When a 2D form of GaIn5Se6 is calculated with PBEsol (remark: doubtful), the EA is 4.3 eV.
We ran PBEsol on the (001) surface plane of NiCoGeSi (P21, #4) (13.8 Å thick film) (remark: doubtful: it includes the strain energy of another functional's geometry) and found that its surface energy σ is 1.3 J m-2.
We ran HSE06@PBE on a sheet of Bi2Te2S (R3m) (2 layers) (remark: doubtful) and found that its EA is 3.9 eV.
When the (11-20) surface plane of ordered Ga0.5Al0.5Sb (P3m1, #156) (6.6 Å thick film) is calculated with r2SCAN, the EA is 4.5 eV.
When a 2D form of MoSnS4 (Pmmn, #59) (1L nanosheet) is calculated with PBE, the DOS near EF (about ±0.2 eV) is 0.361 states/eV per atom.
When the (100) surface of CaZnBiF (P4/nmm) (4.2 Å film) is calculated with PET-MAD-S 1.6 (machine-learned potential), the surface energy σ is 0.4 J m-2.
We ran r2SCAN on the (100) surface plane of MnSeO3 (Pnma, #62) (12.0 Å thick film) (remark: not the ground state) and found that its mean distance to the closest neighbouring atom is 1.809 Å, its height difference between the highest and lowest nuclei in the film is 11.04 Å and its minimum nearest-neighbour distance is 1.715 Å.
We ran MACE-MPA-0+D3(BJ) (machine-learned potential) on a 2D form of WSSe (Imm2, #44) (1L nanosheet) and found that its cleavage energy Ecl is 0.5 J m-2.
When a 2D form of ordered PtSe1.5Te0.5 (P3m1, #156) (3L) is calculated with PW91, the calculated electronic band gap is 0.0 eV.
When the (010) surface plane of ordered Ge0.5Si0.5O2 (P21/c, #14) (4.4 Å thick film) is calculated with PBE, the EA is 5.6 eV.
When the (11-20) surface of Sr2NF (R-3m) (3.8 Å film) is calculated with PBE0@PBE, the EA is 1.2 eV.
When V_Te^{0} (site 5 of 6) in a sheet of Bi3SbTe6 (20-atom supercell) is calculated with PBE+D3, the calculated max. energy gap near EF is 0.429 eV and the calculated E_LUMO − E_HOMO is 0.429 eV.